First-principles data

| formula | symmetry | system | functional | remark | result |
|---|---|---|---|---|---|
| 4H-SiC | P63mc | interstitial Ta, 4H polytype, charge 0, spin 1/2, about C3v symmetry, nucleus: Si with 4 C at 1.86 to 1.88 Å, 4.98 Å from the atom with the most spin, mean of 3 alike | r2SCAN on HSE06 geometries | the isotropic part lacks core polarization | isotropic ²⁹Si hyperfine coupling a -10.7 MHz; axial ²⁹Si hyperfine coupling b (A∥ = a + 2b) -0.48 MHz |
| gas-phase dissociative electron attachment e⁻ + InMe2(hfac) → InMe(hfac) + CH3⁻ | - | hfac: hexafluoroacetylacetonato | r2SCAN-D4//ωB97X-D3(BJ) | not checked against measurements | thermochemical threshold energy at 0 K 2.66 eV |
| (2×1)-reconstructed Ge(100) surface with each dimer atom capped by one H | - | Cl atom (in ClMoO2; bonded to Mo) of the adsorbed product of the step Ge-H* + MoO2Cl2 → Ge-MoO2Cl* + HCl, areal coverage of 0.78 per square nanometer | r2SCAN on r2SCAN+rVV10 geometries | the product may have lower forms; less sure, as electrons probably drifted into a level that the hole pulls down | Bader charge of Cl (with the core hole, counting its charge) 0.08 e; adsorbate's gain of Bader electrons with the core hole (which overstates the charge transfer) 0.43 |
| PtF6 adsorbed on Si-terminated PtSi(011) (axes b < a < c) | - | - | r2SCAN+rVV10//rev-vdW-DF2 | the same calculation in rev-vdW-DF2 missed its lab check on binding energies; some starts fell apart, so it may be short-lived | harmonic free energy of adsorption at 10 Pa (200 °C) -5.97 eV; harmonic free energy of adsorption at 10 Pa (300 °C) -5.71 eV; harmonic free energy of adsorption at 10 Pa (400 °C) -5.46 eV |
| elementary step CH₃C* + * → CH₂C* + H* on Cu(111) | - | - | harmonic transition-state theory on r2SCAN+rVV10//rev-vdW-DF2 | the same calculation in rev-vdW-DF2 missed its lab check on barriers | log10 of the forward rate constant in s⁻¹ (200 °C) 2.6; log10 of the forward rate constant in s⁻¹ (300 °C) 4.3; log10 of the forward rate constant in s⁻¹ (400 °C) 5.5; log10 of the backward rate constant in s⁻¹ (300 °C, per site at unit coverages) 4.6 |
| freestanding (0001)-oriented film of wurtzite ZnO (P63mc, 3 cation layers thick) | - | bare, faces named by its polarization as cut | HSE06 on r2SCAN+rVV10 geometries | not checked against measurements; the film left that phase as it relaxed, and what it became depends on the search | excess energy per surface area (mean of both faces, relative to the crystal) 0.915 J/m²; energy relative to the bulk wurtzite (P63mc) phase 344.1 meV per cation; vacuum level at the polarization's positive face minus that at its negative face -0.01 eV |
| anatase TiO₂ co-doped with 2 Al on Ti and 2 Cl on O sites per 8 formula units | - | lowest-energy configuration found, relaxed to zero stress, space group P1̄, parent anatase axes with a ≤ b | PBEsol | the same calculation in r2SCAN+rVV10 missed its lab check | soft-mode frequency along a 234 cm-1; soft-mode frequency along b 268 cm-1; soft-mode frequency along c 324 cm-1; soft-mode share of the ionic permittivity along a 0.12; soft-mode share of the ionic permittivity along b 0.41; soft-mode share of the ionic permittivity along c 0.11 |
| AlI₄* → AlI₃* + I* on the Al-terminated Al₃Ta(110) surface | - | - | harmonic transition-state theory on optB88-vdW//rev-vdW-DF2 | the same calculation in rev-vdW-DF2 missed its lab check on barriers; a bond is so stretched that an adsorbate may be little more than its pieces | log10 of the forward rate constant in s⁻¹ (200 °C) 11.9; log10 of the forward rate constant in s⁻¹ (300 °C) 12.0; log10 of the forward rate constant in s⁻¹ (400 °C) 12.0 |